Formula, System, Functional, Remark, Shortest bond length Si-Ni [Å], Longest bond length Si-Ni [Å], Bond length Si-Si [Å], Bond length Si-F (to the adsorbate) [Å]
"bare NiSi(010), in the setting Pnma, whose b is the shortest axis", "surface Si atom (bonded to 4 Ni and Si, and to F of the adsorbate; 0.1 Å above the adsorbate-free surface's top heavy atom; one of 2 alike) beside intact adsorbed MoF6, coverage 0.89 per nm²", r2SCAN+rVV10, "the thin slab distorts; the surface is metastable, as it has a lower form; partly dissociated, with a bond stretched by over 18%; at best metastable, as a reacted form is lower", 2.25, 2.39, 2.49, 1.67